Simulation summary

r2SCAN+rVV10 gives a loss peak (mostly the bend of OH bonded to two Hf) in the infrared difference spectrum (after less before, reacting groups only, field normal to the surface, 20 cm-1 line width) of the step O-H* + HfCl4 → O-HfCl3* + HCl on hydroxylated monoclinic HfO2(001), with 7.6 bridging OH per nm² (1.1 nm² cell) (remark: such values missed their lab check in r2SCAN+rVV10; the product may have lower forms) a vibrational frequency in the harmonic approximation of 1107 cm-1.

ωB97X-D3(BJ) gives gaseous CF3OO⁺ (triplet, in loosely held pieces, cation of: trifluoromethylperoxyl radical) a lowest Hirshfeld atomic spin density among the O atoms of 0.89 and a maximum Hirshfeld net spin (α − β) at any one oxygen centre of 1.08.

PBE0-D3(BJ)//ωB97X-D3(BJ) predicts that the gas-phase ion-pair formation e⁻ + TaF5(NHMe2) → TaF4(NHMe2)⁺ + F⁻ + e⁻ (remark: not checked against measurements) has a thermochemical reaction threshold ΔE(0 K) of 9.12 eV.

PBEsol ΔSCF on HSE06 geometries predicts that a Zn atom (bonded to 4 O at 1.93 to 2.13 Å; 4.1 Å from the defect's centre; 3.2 Å into the amorphous InGaZnO4 from the interface) at a Ga vacancy with added H (charge 0; 2.8 Å into the amorphous InGaZnO4 from the interface) in a stack of amorphous SiO2 on an amorphous InGaZnO4 substrate (remark: atoms' shifts narrowly missed their lab check; one small model of the interface; includes a wider rearrangement of the stack) has a zinc 2p binding energy minus its average over the interior of the amorphous InGaZnO4 lacking the defect of 0.34 eV, a zinc 2p chemical shift excluding final-state screening, referred to the average photoemission line inside the amorphous InGaZnO4 film without the defect of 0.27 eV and a core-hole relaxation contribution to the Zn 2p chemical shift vs. the defect-free a-InGaZnO4 interior average of 0.07 eV.

PBEsol predicts that B-doped wurtzite AlN with B on 25% of cation sites, confined to alternate (0001) planes (Al36B12N48 supercell, cell shape and volume relaxed to zero stress) (remark: the same calculation in r2SCAN+rVV10 missed its lab check) has a thickness coupling coefficient kt² of 6.6 %.

r2SCAN gives an In atom (bonded to 5 O; 3.73 Å from the defect) at an O vacancy holding one H (charge +1; as H on metal; the missing O was bonded to 2 In and 2 Ga; nearest metals Ga at 1.8 Å, Ga at 2.0 Å, In at 2.3 Å, In at 2.4 Å and Ga at 3.4 Å) in amorphous InGaZnO_x (In/Ga/Zn molar ratio 4/1/1) (remark: such values missed their lab check, which had only other elements; a learned potential made the glass) a QCC C_Q for In-115 of -220 MHz and an EFG asymmetry parameter η of 0.63.

ωB97M-V//ωB97X-D3(BJ) predicts that the gas-phase fragmentation of Ge2H6⁺ to H⁺ and neutral GeH2(GeH3) (remark: not checked against measurements) has a ΔE of dissociation at 0 K of 7.67 eV.

HSE06 on r2SCAN geometries predicts that an In atom (bonded to 5 O; 3.73 Å from the defect) at interstitial H (charge -1; as H on metal; nearest metals Zn at 1.6 Å, Zn at 1.7 Å, Zn at 2.5 Å, Zn at 2.9 Å and Zn at 3.1 Å) in amorphous InGaZnO4 of low density (5.53 g/cm³) (remark: such values missed their lab check, which had only other elements; a learned potential made the glass; usually not the lowest form at this charge; includes a lasting rearrangement of the glass) has a QCC C_Q for In-115 of 302 MHz.

r2SCAN molecular dynamics predicts that one impact of a neutral 35 eV Ar atom on Br-terminated Si(100)-(2×1) (one Br per dimer atom) (incident along the normal, aimed at a point 0.1 Å from the highest Si atom, on a line that passes 0.77 Å from Br 2.1 Å above the top and 0.10 Å from Si at the top, slab at 0 K, depths below the host's highest atom, negative above it) (remark: one trajectory, not a mean) has a projectile kinetic energy at 1 fs of 35.02 eV, a projectile kinetic energy at 6 fs of 34.97 eV, a projectile kinetic energy at 11 fs of 34.28 eV, a projectile kinetic energy at 16.2 fs of 29.75 eV, a projectile kinetic energy at 22.2 fs of 13.74 eV and a projectile kinetic energy at 23.8 fs of 10.49 eV.

r2SCAN-D4/SMD//B3LYP-D4 with no outer waters predicts that ligand substitution in aqueous medium ([Ti(OH)4(H2O)2] + C3H4O4 ⇄ [TiO(C3H2O4)(H2O)3] + 2 H2O) (ligand, in any protonation state: malonate) (remark: not checked against measurements, and ωB97M-V/SMD's mean absolute error on binding constants is 8.1 log units) has a decimal logarithm of the equilibrium constant K at 25 °C of 7.0.

HSE06 on r2SCAN geometries predicts that an O atom (bonded to 2 Ga and 1 Zn; to 2 Ga and 2 Zn without the defect; 3.21 Å from the defect) at an O vacancy (charge +2; the missing O was bonded to 1 In, 2 Ga and 1 Zn; nearest metals Ga at 1.9 Å, Ga at 2.2 Å, Zn at 2.3 Å, In at 2.7 Å and Ga at 3.0 Å) in amorphous InGaZnO_x (In/Ga/Zn molar ratio 2/3/1) (remark: such values missed their lab check; a learned potential made the glass) has a ¹⁷O quadrupolar coupling constant C_Q of 6.25 MHz.

PBEsol gives Ir self-diffusion along the Σ5 (001) twist grain boundary in fcc Ir (remark: the same calculation in r2SCAN missed its lab check; may depend on the cell's width) an energy of formation of an Ir self-interstitial of 2.73 eV.